Simulation summary

hydroxylated α-cristobalite SiO2(101) (single silanols, 4.9 OH/nm²), band of the antisymmetric Si-O stretch of O bonded to two Si (one mode per cell) at the reacting site after the step O-SiMe3* + SiCl4 → O-SiCl3* + SiMe3Cl (earlier: SiMe3(NMe2) binds at O-H and loses NMe2 as HNMe2), 1.6 nm² cell by HSE06-D3(BJ) (remark: the product may have lower forms) → mean length of the bonds involved in the stretch 1.607 angstrom
hydroxylated (-111) surface of monoclinic HfO2 with 2.3 terminal OH/nm² and 2.3 bridging OH/nm², band of the symmetric C-H stretch of CH3 bonded to Al (one mode per cell) at the reacting site after the step O-H* + AlMe3 → O-AlMe2* + CH4, 1.3 nm² cell by PBEsol (remark: the product may have lower forms) → mean length of the bonds involved in the stretch 1.105 angstrom
H/Si(001)-(2×1) (fully covered apart from the reacting sites), band of the Si-Cl stretch of Cl bonded to Si (one mode per cell) at the reacting site after the step BCl3(g) → BCl2* + Cl* (at the two atoms of one dimer (bare Si and bare Si)), 2.4 nm² cell by PBEsol (remark: the product may have lower forms) → mean length of the bonds involved in the stretch 2.087 angstrom
pristine Mo(110), band of the symmetric Mo-C stretch of CH2 bonded to two Mo and O (mixed with the skeletal bend at O bonded to C and two Mo; skeletal bend at Mo bonded to C and 10 Mo; one mode per cell) at the reacting site after the step OMe* → H2C=O* + H* (earlier: OMe is adsorbed alone), 1.1 nm² cell by rev-vdW-DF2 (remark: the product may have lower forms) → mean length of the bonds involved in the stretch 2.295 angstrom